Simulation summary

a-InZnO (In:Zn = 2:1), H atom (of a hydroxyl; nearest O at 0.992 and 1.73 Å; its O has In at 2.13 Å (which has 6 O), In at 2.16 Å (6 O)) at interstitial H (charge +1; as a hydroxyl; nearest metals In at 2.6 Å, In at 2.7 Å, In at 3.0 Å, In at 3.1 Å and In at 3.1 Å) / HSE06 on r²SCAN geometries (remark: such values missed their lab check, which had only other elements; a learned potential made the glass; includes a lasting rearrangement of the glass) / ²H quadrupole coupling constant C_Q 0.215 MHz / η (EFG) 0.05
amorphous In-Ga oxide (In:Ga = 1:1), H atom (of a hydroxyl; nearest O at 0.974 and 2.43 Å; its O has Ga at 1.92 Å (which has 4 O), In at 2.17 Å (5 O)) at interstitial H (charge -1; as a hydroxyl; nearest metals Ga at 2.4 Å, In at 2.7 Å, In at 2.8 Å, Ga at 3.0 Å and Ga at 3.1 Å) / LAK on r²SCAN geometries (remark: such values missed their lab check, which had only other elements; a learned potential made the glass; it may ionize in a larger cell; metals trap two of the electrons, and in HSE06 such forms are almost never as stable as charge +1) / ²H quadrupole coupling constant C_Q 0.277 MHz / η (EFG) 0.07
amorphous In-Ga-Zn-O (In:Ga:Zn = 3:2:1), H atom (neighbours In at 1.75 Å (which has 4 O); nearest O at 2.40 and 2.60 Å) at interstitial H (charge -1; as H on metal; nearest metals In at 1.8 Å, Ga at 2.5 Å, Zn at 2.7 Å, In at 3.0 Å and Ga at 3.1 Å) / r2SCAN (remark: such values missed their lab check, which had only other elements; a learned potential made the glass; usually not the lowest form at this charge) / ²H quadrupole coupling constant C_Q 0.053 MHz / η (EFG) 0.11
a-GaZnO (Ga:Zn = 1:1), H atom (of a hydroxyl; nearest O at 0.996 and 1.59 Å; its O has Ga at 1.83 Å (which has 4 O), Zn at 1.95 Å (4 O)) at interstitial H (charge -1; as a hydroxyl; nearest metals Ga at 2.4 Å, Zn at 2.5 Å, Zn at 2.5 Å, Ga at 2.8 Å and Ga at 3.0 Å) / r2SCAN (remark: such values missed their lab check, which had only other elements; a learned potential made the glass; metals trap two of the electrons) / ²H quadrupole coupling constant C_Q 0.196 MHz / η (EFG) 0.15
a-InZnO (In:Zn = 5:1), H atom (of a hydroxyl; nearest O at 0.972 and 2.27 Å; its O has In at 2.22 Å (which has 6 O), In at 2.29 Å (5 O), In at 2.40 Å (6 O)) at interstitial H (charge -1; as a hydroxyl; nearest metals Zn at 2.6 Å, In at 2.6 Å, In at 2.7 Å, In at 2.8 Å and In at 2.8 Å) / HSE06 on r²SCAN geometries (remark: such values missed their lab check, which had only other elements; a learned potential made the glass; it may ionize in a larger cell; metals trap two of the electrons, and in HSE06 such forms are almost never as stable as charge +1; includes a lasting rearrangement of the glass) / ²H quadrupole coupling constant C_Q 0.280 MHz / η (EFG) 0.02
a-GaZnO (Ga:Zn = 1:5), H atom (neighbours Ga at 1.64 Å (which has 3 O), Zn at 1.74 Å (3 O); nearest O at 2.60 and 2.80 Å) at an O vacancy holding two H (charge 0; as two H on metals; the missing O was bonded to 1 Ga and 3 Zn; nearest metals Ga at 1.6 Å, Zn at 2.1 Å, Zn at 2.2 Å, Zn at 3.0 Å and Zn at 3.5 Å) / HSE06 on r²SCAN geometries (remark: such values missed their lab check, which had only other elements; a learned potential made the glass; includes a lasting rearrangement of the glass) / ²H quadrupole coupling constant C_Q 0.064 MHz / η (EFG) 0.46
amorphous-phase Ga₂O₃, H atom (neighbours Ga at 1.59 Å (which has 3 O); nearest O at 2.56 and 2.58 Å) at an O vacancy holding two H (charge 0; as two H on metals; the missing O was bonded to 3 Ga; nearest metals Ga at 1.9 Å, Ga at 2.2 Å, Ga at 2.6 Å, Ga at 2.7 Å and Ga at 2.9 Å) / r2SCAN (remark: such values missed their lab check, which had only other elements; a learned potential made the glass) / ²H quadrupole coupling constant C_Q 0.069 MHz / η (EFG) 0.05
a-GaZnO (Ga:Zn = 5:1), H atom (neighbours Ga at 1.53 Å (which has 3 O); nearest O at 2.64 and 2.75 Å) at an O vacancy holding two H (charge +2; as one H on metal and a hydroxyl; the missing O was bonded to 3 Ga; nearest metals Ga at 1.6 Å, Ga at 2.6 Å, Ga at 3.0 Å, Ga at 3.3 Å and Ga at 3.3 Å) / r2SCAN (remark: such values missed their lab check, which had only other elements; a learned potential made the glass) / ²H quadrupole coupling constant C_Q 0.083 MHz / η (EFG) 0.05